Simulation summary

Q: What does r²SCAN+rVV10 give for the band of the wag of CH2 bonded to C and N (mixed with the umbrella of CH3 bonded to C; the lower in wavenumber of 2 such; one mode per cell) at the reacting site after the step O-H* + SiMe3(NEt2) → O-SiMe2(NEt2)* + CH4 on SiO<sub>2</sub>(101) (α-cristobalite, 4.9 single silanols/nm²) (supercell cross-section 1.6 nm²) (remark: the product may have lower forms)?
A: The contribution of the assigned motion to the band is 60 %.